First-principles data

With optB88-vdW//rev-vdW-DF2, we obtain for (CH3)3CNH2 adsorbed on Ru(0001) precovered with 2.5 acac per nm² (1.59 nm² cell, acac: acetylacetonate) (remark: the same calculation in rev-vdW-DF2 missed its lab check on clean surfaces) an adsorbate binding energy (negative = attractive) of -1.03 eV. With PBEsol ΔSCF on r2SCAN geometries, we obtain for a Hf atom (bonded to 7 O at 2.04 to 2.38 Å; 2.1 Å from the defect's centre; 3.2 Å into the monoclinic HfO2(010) from the electrode's outer plane) at an O vacancy (2.1 Å into the monoclinic HfO2(010) from the electrode's outer plane) in a stack of monoclinic HfO2(010) between TiN(001) electrodes with 7.5 more O per nm² (remark: atoms' shifts narrowly missed their lab check; one small model of the interface; includes a wider rearrangement of the stack; the oxide's binding energies are probably too high) a Hf 4f chemical shift with respect to HfF4 vapour (solid's binding energy from the Fermi level, vapour's from the vacuum level) of -8.40 eV.